Compound & Symmetry & Method & Result \\
\hline
CsMg2Zn2P3 & P-4m2 & r2SCAN & quadrupole coupling size (Mg) 7.11 MHz; highest NQR line (Mg) 2.05 MHz; field gradient Vzz (Zn) -7.80 ×10²¹ V/m²; field gradient's asymmetry (Zn) 0.25; quadrupole coupling size (Zn) 23.0 MHz; highest NQR line (Zn) 6.81 MHz \\
K2CdBrCl3 & Immm & r2SCAN+rVV10 & electrons per atom (filled shells, Cl 3p) 5.7; band centre from the valence band top (filled shells, Cl 3p) -1.15 eV \\
BaCo2Sn8 & Cccm & r2SCAN & quadrupole coupling size (Co) 18.6 MHz; highest NQR line (Co) 3.78 MHz \\
Mg2Al2Te2S3 & P-3m1 & r2SCAN+rVV10 & formation energy -1.16 eV/atom \\
Sc6SnGe2Te3 & C2/m & r2SCAN & plasma frequency 1.98 eV; rms Fermi velocity 4.81 ×10⁵ m/s; resistivity times mean free path 62.7 ×10⁻¹⁶ Ω m²; lowest plasma frequency 1.84 eV; highest plasma frequency 2.17 eV; resistivity times mean free path along best axis 53.9 ×10⁻¹⁶ Ω m² \\
In7IrVO8 & F-43m & r2SCAN & net magnetic moment 0.00 μB/atom \\
C2H18CdN2O12S2 & P-1 & r2SCAN+rVV10 & distance to the next valence band 0.00 eV \\
MnCuAu2 & Fm-3m & r2SCAN & states at the Fermi level per eV per atom of its element (Mn 3d) 0.28; states at the Fermi level per eV per atom of its element (Cu 3d) 0.072; states at the Fermi level per eV per atom of its element (Au 5d) 0.057 \\